Calculated properties

| formula | symmetry | method | remark | result |
|---|---|---|---|---|
| tetragonal Pd6 Sb1 Sn1 Te1 | #107 | r²SCAN | - | Bader partial charge averaged over Pd sites -0.26 e; Bader partial charge averaged over Sn sites 0.85 e; Bader partial charge averaged over Sb sites 0.51 e; Bader partial charge averaged over Te sites 0.18 e |
| orthorhombic Au1 Mg6 Rh5 | #65 | r²SCAN | - | interband part of Im ε(ω) at a photon energy of 3 eV 7.9; interband part of Im ε(ω) at a photon energy of 5 eV 5.3 |
| tetragonal Fe1 Ni14 Si1 | #123 | r²SCAN | - | saturation magnetisation μ_0M_s 0.80 T; spin polarisation P(EF) -69 % |
| cubic Co5 Sc1 | #216 | r²SCAN | - | formation enthalpy -0.09 eV per atom |
| Cd3Sc2Ge3O12 | Ia-3d | HSE | - | calculated minimum direct band gap 4.23 eV; calculated band gap with SOC 4.17 eV |
| CaMgS2 | Cmcm | r2SCAN shifted to the HSE06 gap | - | a-axis refractive index at 589 nm 2.16; refractive index along the b axis at 589 nm 2.18; real part of the refractive index for E ∥ c at 589 nm 2.22 |
| monoclinic Ba2 Mn2 N1 P2 | #12 | r²SCAN | - | normalized volume derivative of the magnetic moment, (V/M)(dM/dV) 0.62; bulk modulus B 55.0 GPa |
| tetragonal Ag3 Mg2 Sc1 | #123 | r²SCAN | - | unscreened Drude plasma frequency ħω_p 6.02 eV; energy of the lowest-lying plasmon 9.80 eV; plasmonic quality factor −ε1/ε2 at 633 nm 0.73; solar absorptance at zero transmittance 28 %; visible light transmittance of a 10 nm film 36 %; hyperbolic bandwidth 0.00 eV |
| rhombohedral P2 Se6 Sr2 | #148 | r2SCAN+rVV10 | - | valence-band separation Ev1 − Ev2 0.30 eV |
| hexagonal Au2 La3 Sb3 | #194 | r2SCAN+rVV10 | metallic, and in good metals electrons carry most of the heat | B/G 1.85; longitudinal wave velocity 3.75 km/s; transverse elastic wave velocity vt 2.10 km/s; vm 2.34 km/s; Debye temperature (ΘD) 228 K; amorphous limit of the lattice thermal conductivity 0.47 W m-1 K-1 |
| orthorhombic Au2 Pd3 Sc1 | #65 | r²SCAN | - | EFG Vzz (Sc) 0.69 ×10²¹ V/m²; EFG asymmetry parameter η at the Sc site 0.68; Sc NQCC (absolute value) 3.68 MHz; frequency of the uppermost Sc NQR line 0.751 MHz |
| rhombohedral F6 Fe1 Na2 Tl1 | #146 | r2SCAN+U | - | magnitude of the Fe spin magnetic moment with spin-orbit coupling 4.08 μ_B |
| trigonal Ga1 Mg2 Zn6 | #164 | r²SCAN | - | R at λ = 450 nm 82 %; R at λ = 550 nm 81 %; R at λ = 633 nm 79 %; R at λ = 650 nm 79 % |
| cubic Cu1 Hf1 In1 Ir1 | #216 | r²SCAN | - | real permittivity ε′ at 633 nm 2.2; optical dielectric constant (imaginary part, 633 nm) 14 |
| Sc2GeO5 | C2/c | r²SCAN | - | elastic constant C44 62.1 GPa; elastic constant C55 71.9 GPa; elastic constant C66 47.3 GPa; elastic constant C15 -17.6 GPa; elastic constant C25 -5.0 GPa; elastic constant C35 9.9 GPa |
| tetragonal Br7 Cs2 Hg2 Rb1 | #139 | r2SCAN+rVV10 shifted to the HSE06 gap | - | ordinary refractive index at 589 nm 2.21; real part of the refractive index for E ∥ c at 589 nm 2.32 |
| Sr4Ca3Zn | P4/mmm | r²SCAN | - | average volume of strontium atoms by Bader partitioning 31.0 Å^3; average volume of calcium atoms by Bader partitioning 60.3 Å^3; average volume of zinc atoms by Bader partitioning 46.3 Å^3 |
| monoclinic Nb5 Rh2 Ta4 | #12 | r²SCAN | - | calculated band gap with SOC 0.00 eV |
| monoclinic Bi3 Ca2 In1 | #15 | r2SCAN+rVV10 | - | Ca 3d projected DOS at the Fermi level (states/eV per Ca atom) 0.23; In 5s projected DOS at the Fermi level (states/eV per In atom) 0.12; In 5p projected DOS at the Fermi level (states/eV per In atom) 0.40; Bi 6s projected DOS at the Fermi level (states/eV per Bi atom) 0.024; Bi 6p projected DOS at the Fermi level (states/eV per Bi atom) 0.48 |
| Sc2MgAl5 | Amm2 | r²SCAN | - | (ρλ)_max (worst transport axis) 20.3 ×10⁻¹⁶ Ω m² |
| orthorhombic Ag3 Zn2 | #71 | r²SCAN | - | Ag 4d projected DOS at the Fermi level (states/eV per Ag atom) 0.038; Zn 3d projected DOS at the Fermi level (states/eV per Zn atom) 0.004 |
| triclinic Cr(C3H6O)2(SCN)2 | #2 | r2SCAN+rVV10 | - | Bader partial charge averaged over N sites -1.48 e; Bader partial charge averaged over H sites 0.07 e; Bader partial charge averaged over Cr sites 1.55 e; Bader partial charge averaged over C sites 0.33 e; Bader partial charge averaged over O sites -1.24 e; Bader partial charge averaged over S sites 0.19 e |
| Ba4Ga2Te2S5 | P4/mbm | r2SCAN+rVV10 | - | calculated energy band gap 2.39 eV |
| Ba4Te3S | P2/c | r2SCAN+rVV10 | - | effective mass mn* for electrons 4° away from [101] 0.39 mₑ; electron m* (∥ b) 0.40 mₑ; effective mass mn* for electrons 4° away from [10−1] 0.43 mₑ |